First-principles data

Compound & Space group & Case & Method & Remark & Result \\
\hline
HZO & Pc, no. 7 & tungsten-oxygen pair (W_Hf–O_i), polar orthorhombic phase, Hf and Zr in alternate (001) planes, charge 0, at a 3-fold site of O, C1 symmetry, local vibrational mode: the highest of 2, mainly a stretch of W-O & HSE06 at r2SCAN's lattice & its lab check passed, but had no case like this & harmonic frequency 858 cm⁻¹ \\
gaseous WCl5(NiPr2)⁺ & - & doublet, cation of: pentachloro(diisopropylamido)tungsten & ωB97X-D3(BJ) & the ion is at best metastable & maximum Hirshfeld spin population on a single Cl atom 0.03; Hirshfeld spin population on the diisopropylamido ligand 0.93 \\
amorphous oxide with a metal composition of In:Ga:Zn = 1:4:1 & - & Ga atom (neighbours O at 1.88, 1.91, 1.92, 1.92 and 1.98 Å; nearest metal Ga at 2.90 Å), quenched, defect-free, sample ID 4 & r2SCAN ΔSCF & not checked against measurements; a learned potential made the glass & ΔBE(Ga 2p) relative to the Ga mean in the defect-free film 0.17 eV \\
Hf at the fcc Cu Σ17(410)[001] symmetric tilt grain boundary & - & 0.79 nm² per solute atom & DFT-PBEsol & the same calculation in r2SCAN missed its lab check & min E_seg vs. substitutional solute in bulk Cu (E_seg < 0: segregation favored) -1.57 eV \\
Be-doped BP (F-43m, 6.7×10²⁰ cm⁻³, 1.56% of B sites substituted) & - & without spin-orbit coupling, periodic arrangement of neutral dopant atoms, undoped bulk r2SCAN cell dimensions & TASK on r2SCAN geometries & the same calculation in HSE06 missed its lab check & hole optical mass from rigid-band filling of the pure host to the same carrier concentration 0.354 m_0; unscreened Drude plasma frequency of the pure host with equivalent rigid-band hole doping 1.62 eV \\
the reaction SiCl4* → SiCl3* + Cl* on Ni/Si-terminated NiSi(111) precovered with 1.9 Me-amd per nm² & - & 1.54 nm² cell, Me-amd: N,N'-dimethylacetamidinate & harmonic transition-state theory on RPBE//rev-vdW-DF2 & the search may have missed a lower arrangement of the layer; the saddle is mainly another motion than the bond's breaking; may be too fast, as any rise to the separated fragments isn't counted & log10 of the probability of reaction per impinging gas molecule at 300 °C, provided the layer does not block it -14.1 \\
monolayer H-terminated Ge(110) (one H per top Ge atom) after adsorbing 1.5 HCl molecules per nm² & - & removal of one surface atom as GeCl2(g), 1.36 nm^2 surface supercell & HSE06//r2SCAN+rVV10 & not checked against measurements; a rebuilt layer, which a real surface needn't reach; an upper bound & E_removal (easiest site found, any ligands from the surface) 3.15 eV \\
cadmium(II) sulfide & P6_3mc, no. 186 & wurtzite phase, under pure shear stress on the (10-10) plane in the [-12-10] direction & DFT (r2SCAN) & - & frequency of the softest non-translational phonon mode in a small supercell under 24.5% shear strain (negative values denote imaginary modes) 0.90 THz \\
amorphous oxide with a metal composition of In:Ga:Zn = 1:3:2 & - & O atom (bonded to 1 Ga and 2 Zn; 3.02 Å from the defect) at an O vacancy holding one H (charge +1; as H on metal; the missing O was bonded to 2 Ga and 1 Zn; nearest metals Ga at 1.8 Å, Ga at 1.9 Å, Zn at 2.2 Å, Ga at 2.9 Å and Zn at 3.4 Å) & DFT (r2SCAN) & not checked against measurements; a learned potential made the glass; without the cell's charged background, about 0.2 eV higher per unit of positive charge; with the core hole its sign may differ & initial-state chemical shift of the O 1s binding energy from its mean in the defect-free film -0.25 eV; initial-state O 1s core-level shift (CLS) from the same atom's binding energy in the pristine structure 0.02 eV \\
gas-phase ligand exchange Ir(cod)Cp + AlH3 → IrH(cod) + AlH2Cp & - & cod: 1,5-cyclooctadiene & ωB97M-V//ωB97X-D3(BJ) & not checked against measurements; one step's saddle wasn't found in DFT & relative enthalpy ΔH of the singlet TS in step 1 of 2 at 298 K (separated reactants as zero) 29.6 kJ/mol \\
SiH2CH3 on Si-terminated Mo3Si(110) with 17.7 preadsorbed Si atoms per nm² & - & cell cross-section 1.35 nm^2 & rev-vdW-DF2 & this method missed its lab check on clean surfaces; the search may have missed a lower arrangement of the layer & ΔE_f (vs. CH4(g), SiH4(g), H2(g)) -0.38 eV; ΔΔE_ads vs. clean surface (positive = weaker binding) 0.69 eV \\
bare wurtzite ZnO(10-10) & - & ordered monolayer of C6H6O (R-OH → RO* + H*, R = phenyl, H* on a surface anion) & BEEF-vdW on rev-vdW-DF2 geometries & not checked against measurements; a small difference, which magnifies errors & differential reaction energy per molecule from 2.39 to 2.98 molecules/nm² (negative = favorable) -1.8 eV; differential reaction energy per molecule from 2.98 to 3.98 molecules/nm² (negative = favorable) -0.5 eV \\
theta-aluminium oxide & C2/m, no. 12 & silicon interstitial (Si_i), in the most stable geometry along its diffusion pathway & DFT (r2SCAN) & not checked against measurements & relaxation volume of the defect with charge 0 19.4 Å^3 \\
W & Im-3m & Au on W's site at the ⟨100⟩ edge dislocation, Burgers vector ⟨100⟩, line along ⟨011⟩, glide plane (011), one defect per 8.9 Å of line & RPBE on PBEsol geometries & the same calculation in r2SCAN missed its lab check & binding energy to the dislocation (positive = attractive) 1.91 eV \\
reaction Cu(Me-amd)* + H* → Cu* + HMe-amd* on Al/Cu-terminated η2-CuAl(001) (axes b < c < a) & - & HMe-amd: N,N'-dimethylacetamidine, Me-amd: N,N'-dimethylacetamidinate & rev-vdW-DF2 & this method missed its lab check; the saddle is only one stage's, and another may be higher; DFT didn't follow the whole path & reaction barrier referenced to the separately adsorbed reactants 1.39 eV \\
single Rh adatom on monolayer WS2 & - & - & DFT-PBEsol & the same calculation in r2SCAN+rVV10 missed its lab check on barriers & E_d (hopping, easiest direction) 0.924 eV \\